C replacing O in the TiN(001)/m-HfO₂(010)/TiN(001) stack with 3.7 additional O per square nanometre, 2.2 Å from the terminating plane of the electrode at interface 1, local bonding 2 Hf + 1 Ti, density per area 9.4×10¹³ cm⁻² by HSE06 (remark: one site in one model) => number of electrons transferred from the defect to the electrode (Bader) -0.49, carbon Bader charge -1.82 e